Calculated properties

Calculations on an Al dopant on a Zn site (Al_Zn) in cubic zinc telluride (charge state +1) with DFT (PBEsol) yield a distance from Al to Te (the 4 nearest Te) of 2.64 Å and a stretching force constant between Al and Te (the 4 nearest Te) of 4.9 eV/Å².